Simulation summary

formula, case, method, remark, "r(Ge-H) at the TS, bond formed [angstrom]", lower limit of the imaginary vibrational frequency at the transition state [cm-1]
"Ge(111), with one Cl on each top Ge atom", "etch step H(g) → H (on its neighbour Ge), with none of the surface's bonds parted (the first reaction of H• near the Ge-Ge back bond of (*Ge)3GeCl), 1.25 nm² cell", r2SCAN+rVV10, the saddle may be that of another motion, 3.38, 242